Relaxed structures from a DFT study of Ga on Si's site near the interface of Si3N4 on the polar faces of Al0.25Ga0.75N

They can include metastable forms and reference structures, such as a clean host or a free molecule. Learned potentials proposed many of the starting structures, and made any amorphous part.

A periodic cell (Al20Ga56H21N146Si49, charge -3), relaxed in r2SCAN:
292
Lattice="11.4786 0 0 -0.4415 11.4701 0 -0.3003 -0.2072 23.7841" pbc="T T T"
H 7.254 10.344 0.014
N 10.22 1.198 0.474
N 0.062 6.639 0.519
N 9.18 4.411 0.67
N 6.997 1.985 0.771
N 3.846 2.724 0.837
N 0.761 3.522 0.835
N 6.098 5.031 0.76
N 2.133 8.905 0.83
N 10.571 9.687 0.811
N 4.311 11.088 0.781
N 1.648 0.422 0.939
N 3.113 5.809 0.935
N 8.309 7.38 0.905
N 5.248 8.046 0.899
N 7.474 10.431 0.998
Ga 8.751 2.497 1.248
Ga 10.152 7.857 1.321
Al 9.256 10.975 1.304
Ga 6.546 0.288 1.429
Ga 3.37 0.9 1.438
Al 0.412 1.681 1.354
Ga 5.703 3.193 1.402
Ga 10.956 4.88 1.397
Ga 7.849 5.58 1.437
Al 4.774 6.273 1.444
Ga 1.799 7.053 1.365
Al 0.845 10.193 1.404
Ga 2.585 4.104 1.455
Ga 6.995 8.641 1.533
Ga 3.908 9.337 1.489
N 9.233 10.942 3.222
N 0.366 1.757 3.267
N 8.789 2.522 3.255
N 10.97 4.846 3.311
N 10.109 7.845 3.284
N 0.87 10.077 3.314
N 6.531 0.213 3.374
N 3.497 0.961 3.383
N 5.666 3.328 3.357
N 2.58 4.063 3.403
N 7.826 5.555 3.361
N 4.829 6.333 3.367
N 1.746 7.116 3.364
N 6.947 8.62 3.442
N 3.901 9.323 3.415
Ga 1.689 0.447 3.918
Ga 10.099 1.248 3.936
Ga 7.005 2.02 3.941
Al 3.046 5.833 3.924
Ga 10.55 9.652 3.925
Ga 3.907 2.759 3.989
Ga 0.805 3.52 3.968
Ga 9.206 4.292 3.954
Al 6.094 5.061 3.972
Ga -0.029 6.61 3.983
Ga 8.338 7.35 3.97
Al 5.22 8.084 4.009
Al 2.142 8.858 3.99
Ga 7.464 10.441 3.968
Ga 4.35 11.148 4.033
N 3.003 5.847 5.849
N 1.701 0.462 5.891
N 10.102 1.229 5.892
N 6.987 1.959 5.913
N 3.899 2.754 5.933
N 0.779 3.545 5.926
N 9.257 4.305 5.909
N 6.109 5.046 5.858
N -0.021 6.557 5.938
N 8.335 7.363 5.91
N 5.192 8.134 5.889
N 2.17 8.853 5.893
N 10.543 9.652 5.88
N 7.423 10.46 5.924
N 4.373 11.129 5.987
Al 6.549 0.216 6.535
Ga 8.766 2.501 6.514
Ga 5.672 3.262 6.538
Ga 2.571 4.053 6.525
Al 10.986 4.805 6.522
Ga 7.879 5.561 6.499
Ga 4.778 6.324 6.516
Al 1.724 7.098 6.487
Ga 10.116 7.872 6.525
Ga 6.981 8.648 6.503
Al 3.895 9.368 6.522
Ga 0.835 10.149 6.55
Ga 9.216 10.919 6.542
Ga 3.456 0.966 6.566
Ga 0.387 1.736 6.561
N 6.534 0.219 8.44
N 10.993 4.792 8.422
N 7.823 5.554 8.439
N 1.727 7.1 8.379
N 3.922 9.331 8.414
N 3.423 1.006 8.534
N 0.42 1.699 8.538
N 8.757 2.504 8.462
N 5.627 3.289 8.5
N 2.612 4.009 8.491
N 4.828 6.321 8.479
N 10.106 7.908 8.47
N 6.943 8.628 8.451
N 0.853 10.197 8.526
N 9.213 10.916 8.498
Ga 9.199 4.312 9.03
Ga -0.039 6.605 9.024
Ga 8.316 7.361 9.011
Al 5.223 8.095 9.029
Ga 10.088 1.235 9.116
Ga 6.981 2 9.097
Al 3.898 2.76 9.107
Ga 0.839 3.516 9.134
Al 6.106 5.036 9.05
Ga 3.019 5.819 9.086
Ga 2.152 8.861 9.115
Ga 7.431 10.412 9.087
Ga 4.311 11.137 9.068
Al 1.72 0.457 9.176
Ga 10.563 9.69 9.189
N 6.127 5.005 10.943
N 8.343 7.379 10.923
N 5.208 8.093 10.915
N 3.902 2.77 11.007
N 9.192 4.313 10.959
N 2.957 5.846 11.034
N -0.016 6.641 10.951
N 4.26 11.051 11.012
N 1.691 0.461 11.105
N 10.068 1.297 11.065
N 7.038 1.982 11.076
N 0.815 3.496 11.138
N 2.181 8.806 11.087
N 7.432 10.414 11.051
N 10.566 9.753 11.212
Ga 10.965 4.869 11.528
Ga 4.778 6.276 11.538
Ga 6.466 0.164 11.598
Al 8.786 2.579 11.586
Ga 5.67 3.236 11.633
Ga 7.858 5.622 11.582
Ga 10.098 7.906 11.595
Ga 6.986 8.6 11.556
Al 3.925 9.271 11.608
Ga 3.479 0.974 11.713
Al 0.35 1.709 11.658
Al 1.666 7.075 11.679
Ga 2.595 4.061 11.774
Ga 9.139 11.018 11.769
Ga 0.938 10.12 11.878
H 0.235 1.54 13.239
H 3.754 1.146 13.295
N 6.083 -0.009 13.428
N 8.94 2.946 13.396
N 4.99 6.111 13.432
N 6.969 8.274 13.44
N 10.783 5.208 13.459
N 8.065 5.771 13.502
N 9.983 7.818 13.49
N 2.924 4.289 13.648
N 1.384 7.157 13.553
N 4.046 8.694 13.551
N 5.552 3.153 13.729
N 9.006 0.003 13.836
N 1.575 9.832 13.838
H -0.029 4.54 13.877
Si 9.139 4.568 13.94
H 4.256 9.626 13.949
H 6.521 3.404 13.956
Si 8.387 7.419 14.006
Si 5.474 7.617 14.023
Si -0.225 6.849 14.12
Si 4.526 4.669 14.197
H 0.422 2.654 14.289
Si 2.377 8.344 14.328
Si 5.577 1.338 14.436
H 9.308 10.973 14.374
Si 6.941 11.18 14.507
Si 8.82 1.718 14.575
N 0.529 3.391 15.001
N 7.234 1.395 15.129
Si 2.147 3.912 15.112
Si 0.889 10.601 15.127
N 1.511 0.807 15.376
N 10.662 10.647 15.549
N 9.192 4.327 15.609
N 4.626 0.476 15.749
N 3.333 2.756 15.699
N 5.66 7.638 15.722
N 8.457 7.86 15.707
N 10.079 1.837 15.78
N 6.574 10.158 15.799
N 4.665 4.866 15.923
N -0.399 6.806 15.871
Si 10.601 3.457 16.034
N 2.799 8.038 16.012
Si -0.11 0.811 16.145
Si 3.011 1.189 16.131
H 9.036 5.121 16.216
N 1.922 5.268 16.231
Si 7.003 8.548 16.305
Si 4.504 3.38 16.815
Si 9.79 7.603 16.762
Si 4.375 7.937 16.751
N 1.277 10.022 16.766
Si 5.252 10.892 16.778
H 6.399 2.131 16.928
Si 3.411 5.421 17.045
Si 0.48 5.761 17.003
Si -0.373 10.207 17.173
N 4.229 9.586 17.371
N 11.07 4.207 17.471
Si 2.508 9.164 17.459
N 5.671 2.454 17.569
H 6.827 5.944 17.689
N 2.6 1.355 17.785
N 10.294 8.927 17.819
N 6.754 0.232 17.926
N -0.135 0.332 17.865
N 9.41 6.435 17.946
N 3.458 4.026 18.039
N 4.044 6.709 17.951
N 7.024 8.58 17.983
H 2.066 0.609 18.203
N 0.614 6.754 18.436
H 8.743 2.12 18.642
Ga 7.442 10.409 18.639
Si 7.934 5.996 18.651
Si 2.681 2.736 18.788
Si 10.074 3.88 18.923
Si 5.879 1.306 18.979
N 9.681 2.199 19.026
N 8.382 4.428 19.206
Si 10.579 6.514 19.229
N 2.122 8.845 19.197
Si 10.421 0.678 19.329
N 9.114 10.675 19.503
Si 6.503 8.112 19.568
Si 10.163 9.307 19.553
Si 4.282 6.283 19.676
N 5.007 -0.065 19.832
N 1.324 3.022 19.834
Si 1.618 7.263 19.793
N 3.849 2.297 19.949
N 10.957 4.978 19.928
N 5.431 4.906 20.007
N 2.571 5.849 20.123
N 7.511 6.844 20.116
N 4.891 7.894 20.148
N 6.416 2.486 20.214
N 9.926 7.766 20.185
N 6.627 9.699 20.209
Si 7.126 4.051 20.29
N 2.179 0.318 20.37
Si 1.147 4.652 20.471
N 0.042 9.858 20.528
Si 1.772 10.057 20.463
Si 4.915 3.376 20.602
Si 3.809 0.744 20.657
Si 4.845 9.735 20.68
Si 1.17 1.594 20.927
N 11.051 0.941 21.032
H -0.323 10.679 21.027
Si 8.708 7.364 21.325
N 0.736 7.353 21.412
H 0.218 8.233 21.39
N 3.178 9.873 21.552
Si 7.298 10.076 21.755
N 8.403 0.271 22.026
N 7.359 4.318 22.03
N 0.792 4.821 22.181
N 9.566 6.015 22.207
N 8.24 8.729 22.198
N 4.096 0.953 22.336
N 4.521 3.652 22.258
N 5.567 10.164 22.3
H 7.609 0.798 22.41
Si 9.847 1.239 22.389
N 1.704 2.308 22.403
N 10.125 3.032 22.379
H 5.487 6.139 22.382
Si -0.145 6.238 22.494
Si 8.972 4.398 22.684
Si 5.78 4.752 22.792
Si 4.081 10.836 22.819
Si 3.445 2.421 22.904
Si 0.383 3.345 22.897
H 1.911 8.68 23.592
H 10.214 9.455 23.57
H 7.953 7.349 23.679
H 4.977 7.901 23.662

A periodic cell (Al20Ga56H21N146Si49, net moment 1 μB), relaxed in r2SCAN:
292
Lattice="11.4786 0 0 -0.4415 11.4701 0 -0.3003 -0.2072 23.7841" pbc="T T T"
H 7.218 10.326 0.051
N 10.21 1.184 0.505
N 0.056 6.604 0.528
N 9.182 4.387 0.692
N 7.009 1.962 0.779
N 3.868 2.68 0.814
N 0.765 3.498 0.845
N 6.077 5 0.755
N 2.131 8.886 0.844
N 10.567 9.665 0.821
N 4.297 11.096 0.802
N 3.109 5.785 0.932
N 8.304 7.352 0.915
N 5.244 8.03 0.922
N 1.64 0.404 0.958
N 7.469 10.413 1.026
Ga 8.757 2.48 1.255
Ga 10.144 7.837 1.317
Al 9.252 10.95 1.319
Ga 6.539 0.27 1.446
Al 0.41 1.662 1.373
Ga 5.707 3.165 1.404
Ga 2.597 4.073 1.438
Ga 10.966 4.856 1.397
Ga 7.834 5.557 1.432
Al 4.764 6.258 1.447
Ga 1.799 7.033 1.363
Al 0.842 10.172 1.414
Ga 3.356 0.883 1.463
Ga 6.991 8.619 1.546
Ga 3.903 9.326 1.501
N 9.228 10.928 3.237
N 0.359 1.746 3.282
N 8.791 2.506 3.259
N 10.969 4.836 3.309
N 10.105 7.831 3.282
N 0.86 10.067 3.325
N 6.527 0.204 3.386
N 3.488 0.951 3.399
N 5.665 3.312 3.356
N 2.582 4.045 3.391
N 7.822 5.537 3.357
N 4.824 6.321 3.368
N 1.739 7.103 3.363
N 3.897 9.317 3.424
N 6.948 8.605 3.455
Ga 1.681 0.435 3.928
Ga 10.097 1.232 3.948
Ga 7.001 2.009 3.942
Ga 9.203 4.281 3.946
Al 3.042 5.82 3.917
Ga 10.546 9.638 3.928
Ga 3.905 2.749 3.993
Ga 0.809 3.511 3.963
Al 6.088 5.05 3.97
Ga -0.031 6.602 3.983
Ga 8.334 7.333 3.968
Al 5.216 8.072 4.012
Al 2.136 8.848 3.993
Ga 7.456 10.426 3.971
Ga 4.343 11.138 4.041
N 2.993 5.842 5.843
N 1.688 0.458 5.897
N 10.092 1.227 5.898
N 6.984 1.958 5.907
N 3.892 2.751 5.931
N 0.771 3.543 5.917
N 9.248 4.299 5.896
N 6.102 5.042 5.854
N -0.036 6.558 5.934
N 8.333 7.359 5.905
N 5.186 8.13 5.891
N 2.159 8.852 5.893
N 10.531 9.65 5.879
N 7.418 10.456 5.922
N 4.364 11.13 5.989
Al 6.543 0.213 6.533
Ga 8.758 2.501 6.516
Ga 5.666 3.26 6.535
Ga 2.564 4.051 6.519
Al 10.977 4.803 6.516
Ga 7.87 5.559 6.491
Ga 4.769 6.32 6.511
Al 1.714 7.096 6.484
Ga 10.108 7.873 6.528
Ga 6.974 8.643 6.498
Al 3.886 9.367 6.521
Ga 9.207 10.915 6.543
Ga 3.448 0.964 6.565
Ga 0.379 1.738 6.559
Ga 0.825 10.143 6.55
N 6.528 0.223 8.435
N 10.98 4.799 8.411
N 7.819 5.562 8.424
N 1.713 7.106 8.371
N 6.939 8.634 8.441
N 3.91 9.34 8.409
N 3.413 1.008 8.527
N 0.407 1.705 8.53
N 8.748 2.509 8.458
N 5.622 3.29 8.49
N 2.599 4.012 8.477
N 4.819 6.325 8.469
N 10.096 7.918 8.469
N 0.836 10.199 8.522
N 9.204 10.921 8.494
Ga 9.188 4.322 9.027
Al 6.1 5.041 9.04
Ga -0.05 6.611 9.023
Ga 8.305 7.368 9.011
Al 5.214 8.105 9.017
Ga 10.076 1.241 9.112
Ga 6.97 2.003 9.096
Al 3.888 2.765 9.096
Ga 0.826 3.524 9.124
Ga 3.007 5.825 9.071
Ga 2.142 8.865 9.11
Ga 7.419 10.417 9.082
Ga 4.302 11.143 9.067
Al 1.708 0.46 9.171
Ga 10.55 9.7 9.191
N 9.174 4.331 10.949
N 6.118 5.018 10.929
N -0.034 6.657 10.944
N 8.329 7.397 10.918
N 5.2 8.117 10.9
N 3.886 2.782 10.993
N 2.946 5.861 11.011
N 7.42 10.428 11.041
N 4.253 11.067 11.009
N 1.676 0.467 11.099
N 10.051 1.307 11.057
N 7.022 1.992 11.07
N 0.793 3.508 11.119
N 2.163 8.822 11.077
N 10.545 9.769 11.21
Ga 10.947 4.884 11.522
Ga 4.769 6.303 11.506
Ga 6.456 0.174 11.606
Al 8.77 2.597 11.576
Ga 5.654 3.251 11.62
Ga 7.842 5.642 11.585
Ga 10.081 7.915 11.604
Ga 6.973 8.617 11.557
Al 3.91 9.286 11.602
Ga 3.467 0.987 11.703
Al 0.335 1.72 11.651
Ga 2.576 4.077 11.746
Al 1.654 7.085 11.669
Ga 9.115 11.036 11.762
Ga 0.929 10.128 11.878
H 0.208 1.524 13.226
H 3.747 1.158 13.281
N 6.081 0.002 13.441
N 8.926 2.972 13.379
N 10.765 5.227 13.444
N 4.988 6.169 13.39
N 6.966 8.337 13.448
N 8.048 5.807 13.504
N 1.372 7.165 13.538
N 9.971 7.846 13.497
N 4.028 8.727 13.546
N 2.894 4.335 13.613
N 5.538 3.192 13.713
N 8.993 0.005 13.82
N 1.548 9.839 13.829
H 6.506 3.458 13.933
H -0.049 4.556 13.864
Si 9.121 4.596 13.931
H 4.222 9.662 13.94
Si 8.373 7.458 14.022
Si 5.467 7.667 14.016
Si 4.49 4.74 14.136
Si -0.236 6.864 14.111
H 0.413 2.67 14.264
Si 2.36 8.348 14.32
Si 5.582 1.369 14.42
H 9.301 10.99 14.367
Si 8.821 1.737 14.546
Si 6.931 11.196 14.537
N 0.52 3.405 14.977
N 7.238 1.425 15.128
Si 2.133 3.942 15.085
Si 0.871 10.608 15.127
N 1.499 0.82 15.358
N 9.182 4.344 15.598
N 10.646 10.666 15.554
N 3.345 2.791 15.652
N 5.66 7.702 15.715
N 8.442 7.91 15.729
N 4.627 0.545 15.752
N 10.069 1.846 15.753
N 4.604 4.976 15.843
N -0.404 6.815 15.86
N 6.575 10.259 15.913
Si 10.587 3.463 16.009
N 2.773 8.009 16.008
Si -0.123 0.829 16.131
Si 3.002 1.225 16.082
H 9.034 5.137 16.207
N 1.899 5.246 16.255
Si 6.991 8.609 16.341
H 6.628 2.395 16.632
Si 4.559 3.48 16.67
Si 4.358 7.945 16.737
Si 9.802 7.636 16.753
N 1.257 10.022 16.765
Si 5.152 10.933 16.817
Si 3.392 5.446 17.035
Si 0.457 5.757 17
Si -0.388 10.232 17.179
N 5.942 2.779 17.302
N 4.177 9.592 17.328
N 11.063 4.178 17.46
Si 2.474 9.144 17.46
N 2.605 1.337 17.738
H 6.867 5.968 17.657
N 10.284 8.949 17.822
N -0.135 0.368 17.868
N 9.453 6.453 17.929
N 3.571 4.006 18.005
N 4.052 6.71 17.957
N 6.963 8.64 18.026
H 1.975 0.642 18.111
N 6.411 0.279 18.165
N 0.62 6.747 18.425
Si 7.986 6.017 18.609
Si 5.992 1.824 18.724
Si 2.824 2.684 18.732
Ga 7.293 10.482 18.768
Si 10.09 3.869 18.906
N 9.669 2.2 19.067
N 8.447 4.491 19.233
Si 10.606 6.49 19.24
N 2.122 8.795 19.201
Si 10.412 0.67 19.329
H 8.771 2.212 19.549
Si 10.141 9.307 19.546
N 9.063 10.687 19.501
N 4.268 2.062 19.632
Si 6.502 8.072 19.584
Si 4.268 6.219 19.669
Si 1.617 7.234 19.786
N 1.6 2.991 19.912
N -0.445 4.931 19.91
N 4.156 10.701 19.92
N 5.434 4.878 20.012
N 6.607 2.604 20.144
N 2.578 5.815 20.11
N 7.519 6.794 20.108
N 4.905 7.755 20.226
N 9.928 7.752 20.187
Si 7.162 4.251 20.314
N 6.585 9.621 20.304
N 2.232 0.316 20.364
Si 1.811 10.027 20.445
Si 1.226 4.621 20.474
N 0.056 9.862 20.479
Si 3.905 0.605 20.554
Si 5.031 3.302 20.585
Si 4.79 9.411 20.868
Si 1.215 1.549 20.951
H -0.303 10.658 21.019
N 11.07 0.924 21.055
Si 8.73 7.324 21.33
N 0.736 7.314 21.409
H 0.227 8.2 21.389
N 3.067 9.695 21.744
Si 7.284 9.993 21.822
N 8.398 0.206 22.077
N 7.349 4.374 22.065
N 4.178 0.899 22.234
N 4.525 3.554 22.197
N 0.824 4.775 22.184
N 9.589 5.97 22.201
N 8.246 8.658 22.241
Si 9.845 1.209 22.408
N 1.715 2.236 22.447
N 10.118 3.001 22.398
H 5.368 6.093 22.381
N 5.532 10 22.414
H 7.628 0.723 22.522
Si -0.126 6.19 22.487
Si 8.977 4.378 22.707
Si 5.742 4.73 22.791
Si 4.057 10.776 22.846
Si 3.46 2.331 22.885
Si 0.398 3.307 22.905
H 1.92 8.68 23.606
H 10.207 9.432 23.581
H 7.95 7.343 23.688
H 4.98 7.905 23.688

A periodic cell (Al20Ga56H21N146Si49, charge +1), relaxed in r2SCAN:
292
Lattice="11.4786 0 0 -0.4415 11.4701 0 -0.3003 -0.2072 23.7841" pbc="T T T"
H 7.247 10.326 0.051
N 10.217 1.188 0.501
N 0.067 6.614 0.53
N 9.189 4.394 0.691
N 7.014 1.962 0.767
N 3.871 2.694 0.823
N 0.772 3.507 0.848
N 6.085 5.004 0.753
N 2.143 8.894 0.838
N 10.579 9.671 0.823
N 4.314 11.106 0.803
N 1.652 0.41 0.944
N 3.117 5.794 0.922
N 8.314 7.358 0.913
N 5.257 8.033 0.925
N 7.487 10.416 1.027
Ga 8.761 2.488 1.262
Ga 10.154 7.845 1.326
Al 9.268 10.954 1.331
Al 0.42 1.668 1.376
Ga 5.718 3.17 1.412
Ga 10.971 4.863 1.406
Ga 7.843 5.563 1.438
Ga 1.808 7.037 1.377
Al 0.851 10.182 1.418
Ga 6.573 0.279 1.472
Ga 3.358 0.896 1.473
Ga 2.601 4.09 1.454
Al 4.77 6.259 1.456
Ga 3.916 9.326 1.503
Ga 7.006 8.622 1.556
N 9.238 10.933 3.242
N 0.368 1.749 3.281
N 8.797 2.51 3.258
N 10.975 4.841 3.312
N 10.113 7.837 3.285
N 0.87 10.075 3.324
N 6.538 0.208 3.396
N 3.496 0.956 3.4
N 5.675 3.315 3.357
N 2.589 4.052 3.397
N 7.829 5.542 3.359
N 4.83 6.324 3.37
N 1.747 7.108 3.366
N 3.905 9.323 3.419
N 6.957 8.61 3.458
Ga 1.688 0.44 3.94
Al 3.049 5.826 3.932
Ga 10.557 9.643 3.935
Ga 10.106 1.238 3.954
Ga 7.009 2.016 3.957
Ga 3.912 2.756 3.999
Ga 0.815 3.515 3.97
Ga 9.209 4.285 3.953
Al 6.095 5.055 3.977
Ga -0.025 6.607 3.991
Ga 8.342 7.337 3.976
Al 5.223 8.076 4.017
Al 2.143 8.854 3.998
Ga 7.469 10.428 3.984
Ga 4.35 11.143 4.048
N 2.998 5.847 5.849
N 1.695 0.463 5.902
N 10.098 1.232 5.901
N 6.99 1.963 5.913
N 3.898 2.755 5.934
N 0.776 3.547 5.92
N 9.253 4.303 5.898
N 6.108 5.046 5.857
N -0.03 6.562 5.937
N 8.339 7.362 5.908
N 5.191 8.135 5.892
N 2.165 8.857 5.895
N 10.539 9.655 5.883
N 7.425 10.46 5.928
N 4.37 11.134 5.991
Al 6.549 0.217 6.54
Ga 8.764 2.505 6.523
Ga 5.671 3.265 6.542
Ga 2.569 4.055 6.525
Al 10.982 4.807 6.521
Ga 7.876 5.562 6.496
Ga 4.775 6.325 6.516
Al 1.719 7.101 6.49
Ga 10.114 7.877 6.533
Ga 6.979 8.646 6.504
Al 3.892 9.371 6.527
Ga 9.214 10.919 6.549
Ga 3.454 0.969 6.572
Ga 0.385 1.742 6.566
Ga 0.832 10.148 6.557
N 6.532 0.225 8.439
N 10.983 4.802 8.414
N 7.823 5.566 8.427
N 1.716 7.11 8.375
N 6.942 8.637 8.444
N 3.914 9.343 8.413
N 3.417 1.012 8.531
N 0.412 1.708 8.535
N 8.751 2.511 8.462
N 5.627 3.293 8.494
N 2.603 4.016 8.481
N 4.822 6.329 8.472
N 10.1 7.922 8.472
N 0.841 10.204 8.528
N 9.208 10.925 8.497
Ga 9.191 4.325 9.029
Al 6.104 5.045 9.042
Ga -0.047 6.614 9.024
Ga 8.309 7.371 9.014
Al 5.218 8.108 9.021
Ga 10.081 1.244 9.117
Ga 6.973 2.005 9.101
Al 3.892 2.77 9.099
Ga 0.83 3.528 9.127
Ga 3.011 5.828 9.073
Ga 2.146 8.868 9.112
Ga 7.424 10.419 9.083
Ga 4.306 11.146 9.068
Al 1.714 0.465 9.177
Ga 10.553 9.703 9.193
N 6.118 5.021 10.93
N -0.034 6.659 10.946
N 8.33 7.401 10.922
N 5.201 8.119 10.904
N 3.889 2.786 10.999
N 9.175 4.332 10.95
N 2.948 5.862 11.014
N 7.423 10.428 11.042
N 4.255 11.069 11.012
N 1.686 0.475 11.113
N 10.054 1.309 11.062
N 7.021 1.99 11.075
N 0.795 3.51 11.121
N 2.165 8.823 11.078
N 10.548 9.773 11.212
Ga 10.946 4.885 11.519
Ga 4.77 6.304 11.507
Ga 6.461 0.17 11.607
Al 8.77 2.597 11.576
Ga 5.659 3.257 11.623
Ga 7.843 5.644 11.581
Ga 10.083 7.919 11.603
Ga 6.973 8.619 11.559
Al 3.911 9.287 11.6
Ga 3.48 0.993 11.694
Al 0.337 1.725 11.655
Ga 2.575 4.08 11.746
Al 1.655 7.086 11.666
Ga 9.115 11.038 11.761
Ga 0.93 10.13 11.871
H 0.207 1.531 13.232
H 3.843 1.189 13.296
N 6.069 -0.029 13.439
N 8.914 2.973 13.38
N 10.761 5.225 13.442
N 4.981 6.169 13.394
N 8.043 5.808 13.5
N 1.371 7.164 13.537
N 9.969 7.846 13.498
N 6.96 8.339 13.454
N 4.024 8.726 13.546
N 2.893 4.327 13.616
N 5.533 3.197 13.708
N 8.973 0.009 13.823
N 1.548 9.844 13.822
H 6.501 3.448 13.942
H -0.052 4.555 13.859
Si 9.114 4.596 13.927
H 4.221 9.664 13.933
Si 8.368 7.455 14.012
Si 5.46 7.666 14.014
Si 4.491 4.734 14.133
Si -0.239 6.86 14.103
H 0.405 2.67 14.257
Si 2.358 8.35 14.308
Si 5.528 1.349 14.384
H 9.283 10.995 14.366
Si 8.792 1.739 14.544
Si 6.913 11.198 14.54
N 0.515 3.398 14.979
N 7.202 1.424 15.118
Si 2.129 3.932 15.082
Si 0.856 10.61 15.11
N 1.483 0.82 15.361
N 10.629 10.666 15.536
N 9.175 4.347 15.595
N 3.341 2.78 15.657
N 5.649 7.707 15.719
N 8.434 7.9 15.722
N 4.601 0.521 15.753
N 10.045 1.845 15.754
N 4.607 4.964 15.847
N -0.405 6.804 15.855
N 6.566 10.265 15.931
Si 10.575 3.459 16.001
N 2.776 8.013 16.003
Si -0.145 0.828 16.115
Si 2.988 1.215 16.084
H 9.034 5.143 16.201
N 1.903 5.236 16.258
Si 6.987 8.608 16.325
H 6.608 2.349 16.61
Si 4.562 3.465 16.665
Si 9.794 7.618 16.736
Si 4.354 7.942 16.748
N 1.235 10.014 16.746
Si 5.123 10.922 16.817
Si 3.396 5.432 17.033
Si 0.455 5.743 16.99
Si -0.409 10.223 17.155
N 5.941 2.753 17.296
Si 2.452 9.129 17.42
N 4.16 9.585 17.375
N 11.059 4.166 17.456
N 2.589 1.316 17.747
H 6.855 5.963 17.662
N 10.261 8.942 17.799
N -0.15 0.356 17.861
N 9.447 6.439 17.919
N 3.578 3.992 18.012
N 4.051 6.698 17.962
N 6.967 8.637 18.016
H 1.856 0.69 18.057
N 6.342 0.241 18.212
N 0.615 6.729 18.418
Si 7.987 5.989 18.599
Si 5.994 1.814 18.72
Si 2.808 2.674 18.724
Ga 7.275 10.477 18.734
Si 10.089 3.856 18.897
N 9.66 2.189 19.062
N 8.442 4.468 19.225
Si 10.601 6.475 19.224
N 2.083 8.785 19.158
Si 10.394 0.659 19.318
Si 10.108 9.293 19.51
N 9.03 10.679 19.492
N 4.261 2.033 19.637
H 8.77 2.208 19.56
Si 6.535 8.042 19.554
Si 4.266 6.186 19.66
Si 1.606 7.227 19.772
N 1.589 2.995 19.907
N 11.024 4.923 19.908
N 5.437 4.859 20.005
N 6.601 2.585 20.147
N 2.575 5.815 20.11
N 7.539 6.779 20.103
N 4.936 7.714 20.23
N 9.94 7.743 20.172
Si 7.167 4.231 20.315
N 6.585 9.604 20.301
Si 1.741 10.053 20.321
N 3.885 10.513 20.279
N 2.192 0.338 20.362
N 0.02 9.884 20.419
Si 1.216 4.624 20.472
Si 3.839 0.647 20.602
Si 5.032 3.29 20.587
Si 4.93 9.306 20.913
Si 1.181 1.572 20.951
H -0.334 10.669 20.978
N 11.05 0.921 21.054
Si 8.751 7.314 21.323
N 0.75 7.335 21.413
H 0.215 8.204 21.376
N 3.128 9.818 21.576
Si 7.347 10.008 21.805
N 8.402 0.215 22.075
N 7.356 4.368 22.061
N 4.183 0.93 22.249
N 4.525 3.564 22.195
N 0.828 4.786 22.182
N 9.599 5.974 22.201
N 8.282 8.667 22.215
Si 9.85 1.219 22.419
N 1.713 2.248 22.442
N 10.127 3.008 22.398
H 5.383 6.095 22.373
N 5.561 9.991 22.427
H 7.633 0.715 22.542
Si -0.116 6.202 22.497
Si 8.985 4.382 22.71
Si 5.752 4.733 22.793
Si 3.45 2.367 22.903
Si 0.4 3.323 22.913
Si 4.14 10.846 22.874
H 1.888 8.648 23.601
H 10.22 9.44 23.583
H 7.961 7.334 23.688
H 5.002 7.888 23.691
